| compound | space group | functional | volume [Å³/atom] |
|---|---|---|---|
| Ag$_{2}$GaInO$_{4}$ | P-3m1, No. 164 | PET-MAD-S 1.6 (machine-learned potential) | 13.3 |
| HfRhPt | P6$_{3}$/mmc, No. 194 | DFT-PBEsol | 16.0 |